α-cristobalite SiO2(101) with 4.9 Si-H per nm², etch step (*O)3SiH + HF(g) + HF(g) → (*O)2SiHF + *OH + HF(g) (HF breaking the Si-O back bond, with a second HF as the proton's relay), A_cell = 1.63 nm²
functional: HSE06-D3(BJ)//r2SCAN+rVV10 with a ωB97M-V cluster correction
remark: not checked against measurements
total binding energy of the two coadsorbed reactants relative to the free molecules and surface (negative if bound): -0.63 eV
reaction energy ΔEr (free reactants → free products): 0.09 eV
reaction energy from separated reactants to adsorbed products: -0.24 eV